Simulation summary

With PBEsol ΔSCF on r2SCAN+rVV10 geometries, we obtain for an F atom (bonded to Al of the surface; one of 2 alike) of reacted NF3 (split into NO (with O from the slab, with no bond to the surface) and 3 × F (on Al)) on amorphous Al2O3 surface at a coverage of 7.2 F atoms per nm² (adsorbate coverage of 0.90 per nm²) (remark: not checked against measurements; one small patch, and a learned potential made the glass; the surface is metastable, as it has a lower form; other products may be lower; less sure, as electrons probably drifted into a level that the hole pulls down) a ΔEB(F 1s) relative to N-bonded F in NF3 gas of -2.98 eV.